## Ag7Ga2 in P-3m1, no. 164, +2% strain along the [0001] axis, no transverse cell relaxation
DFT (r2SCAN) results
remark: doubtful
energy relative to the unstrained structure: 2.799 meV/atom